First-principles data

| compound | system | functional | Wiberg bond order from Ti to the ligand's phosphoryl O | Wiberg bond index for Ti–O(oxido) | WBI_min(Ti–OH2) | maximum Ti–OH₂ Wiberg bond index |
|---|---|---|---|---|---|---|
| [TiO(H3PO4)(H2O)4]²⁺ dissolved in water | distorted octahedral, singlet, ligand bound by 1 phosphoryl O, protonated at phosphoryl O ×3; ligand, in any protonation state: phosphate | ωB97M-V/SMD//B3LYP-D4 with no outer waters | 0.49 | 2.12 | 0.10 | 0.39 |